Calculated properties

CuRbSb2Te4 in Cmcm; r²SCAN+rVV10; bulk modulus: 34 GPa